DFT results

We ran ωB97X-D3(BJ) on gaseous C2F5CN⁺ (doublet, much stretched, cation of: pentafluoropropionitrile) (remark: DFT may falsely share the charge between the ion's pieces) and found that its shortest C-F distance is 1.273 Å, its shortest C-C distance is 1.429 Å and its shortest C-N distance is 1.152 Å.
We ran ωB97X-D3(BJ) on gaseous CH2FCHF2⁻ (doublet, in loosely held pieces, anion of: 1,1,2-trifluoroethane) (remark: the ion is at best metastable) and found that its shortest C-F distance is 1.394 Å, its shortest C-H distance is 1.083 Å and its C-C distance is 1.471 Å.
We ran ωB97X-D3(BJ) on gaseous CHF2CHF2⁻ (doublet, in loosely held pieces, anion of: 1,1,2,2-tetrafluoroethane) (remark: the ion is at best metastable) and found that its shortest C-F distance is 1.359 Å, its shortest C-H distance is 1.092 Å and its C-C distance is 1.466 Å.